First-principles data

| Formula | Space group | Theory | Bulk modulus [GPa] | experimental value |
|---|---|---|---|---|
| Ca-Zn-Ga compound CaZn2Ga2 | P4/nmm | PET-OMAD-S (machine-learned potential) | 60 | - |
| HfSSe | P3m1 | PET-OMat-S+D3(BJ) (machine-learned potential) | 41 | - |
| K-Rb-Au compound KRbAu2 | Fm-3m | r2SCAN+rVV10 | 20 | - |
| In | Fm-3m | DFT-PBE | 35 | In (I4/mmm): bulk modulus 41.1 GPa (300 K) |